Computed values

Crystal  Space group  Functional  Remark  Harmonic mean of the directional hole effective masses [m₀]
orthorhombic SrH₂F₄  Fddd, no. 70  EV93  doubtful  5.113
monoclinic ordered MgS₀.₄Se₀.₂Te₀.₄  Cm, no. 8  r2SCAN meta-GGA  -  0.617